{"formula": "Ta2N", "sg": "P-3m1", "case": "free-standing 1.24 nm thick (10-10) film, 14 atomic layers, both faces Ta-terminated and cut 0.89 Å above the next Ta layer, 300 K, current along [1-210], by projection on atomic spheres", "xc": "DFT (r2SCAN)", "remark": "magnetic here, unlike the bulk, perhaps spuriously; functionals differ widely on its moments", "G_layer/G_total (ballistic, layer 1 from the top, Ta) [%]": 14.5, "G_layer/G_total (ballistic, layer 2 from the top, Ta) [%]": 10.2, "G_layer/G_total (ballistic, layer 3 from the top, N) [%]": 1.1, "G_layer/G_total (ballistic, layer 4 from the top, Ta) [%]": 7.5, "G_layer/G_total (ballistic, layer 5 from the top, Ta) [%]": 7.3, "G_layer/G_total (ballistic, layer 6 from the top, N) [%]": 1.2}
{"formula": "titanium (Ti)", "sg": "P6_3/mmc", "case": "suspended 1.03 nm diameter [2-1-10]-oriented nanowire, 14 atoms per repeat, 300 K, current along the wire, by projection on atomic spheres", "xc": "DFT (r2SCAN)", "remark": "a lower magnetic state may have been missed; magnetic here, unlike the bulk, perhaps spuriously", "G_undercoordinated/G_total (ballistic) [%]": 77.0}
{"formula": "niobium disilicide (NbSi2)", "sg": "P6_222", "case": "isolated 1.62 nm thick (10-10) slab, 23 atomic layers, both faces Si-terminated and cut 0.66 Å above the next Si layer, 300 K, current along [1-210], by projection on atomic spheres", "xc": "DFT (r2SCAN)", "G_layer/G_total (ballistic, layer 1 from the top, Si) [%]": 4.8, "G_layer/G_total (ballistic, layer 2 from the top, Si) [%]": 0.9, "G_layer/G_total (ballistic, layer 3 from the top, Nb) [%]": 17.6, "G_layer/G_total (ballistic, layer 4 from the top, Si) [%]": 1.1, "G_layer/G_total (ballistic, layer 5 from the top, Si) [%]": 0.9, "G_layer/G_total (ballistic, layer 6 from the top, Nb) [%]": 6.0}
{"formula": "cobalt monosilicide (CoSi)", "sg": "P2_13", "case": "isolated 0.62 nm thick (110) slab, 12 atomic layers, both faces Si-terminated and cut 0.58 Å above the next Co/Si layer, with 3.7 Cl atoms/nm² adsorbed in an ordered layer on the top face, 300 K, current along [001], by projection on atomic spheres", "xc": "DFT (r2SCAN)", "remark": "magnetic here, unlike the bulk, perhaps spuriously; functionals differ widely on its moments; very sensitive to the Fermi level", "G_layer/G_total (ballistic, layer 12 from the top, Si) [%]": 1.7}
{"formula": "hafnium(III) nitride (HfN)", "sg": "Fm-3m", "case": "suspended 1.05 nm diameter [110]-oriented nanowire, 24 atoms per repeat, as Hf12N12, 300 K, current along the wire, by projection on atomic spheres", "xc": "DFT (r2SCAN)", "remark": "magnetic here, unlike the bulk, perhaps spuriously", "G_undercoordinated/G_total (ballistic) [%]": 67.0}
{"formula": "tantalum monophosphide (TaP)", "sg": "I4_1md", "case": "isolated 3.04 nm thick (112) slab, 28 atomic layers, unlike faces with the top one Ta-terminated, 300 K, current along [1-10], by projection on atomic spheres", "xc": "DFT (r2SCAN)", "remark": "magnetic here, unlike the bulk, perhaps spuriously; functionals differ widely on its moments", "G_layer/G_total (ballistic, layer 13 from the top, Ta) [%]": 2.5, "G_layer/G_total (ballistic, layer 14 from the top, P) [%]": 0.1, "G_layer/G_total (ballistic, layer 15 from the top, Ta) [%]": 2.4, "G_layer/G_total (ballistic, layer 16 from the top, P) [%]": 0.1, "G_layer/G_total (ballistic, layer 17 from the top, Ta) [%]": 2.7, "G_layer/G_total (ballistic, layer 18 from the top, P) [%]": 0.2}